Calculated properties

| Compound | Symmetry | Case | Functional | ΔE_sub [eV] |
|---|---|---|---|---|
| ordered AlSe₀.₅S₀.₅ | R3m | substitutional chlorine on the sulfur site (site 1 of 2), sublattice concentration 1/8 | MACE-MPA-0+D3(BJ) (machine-learned potential) | 0.30 |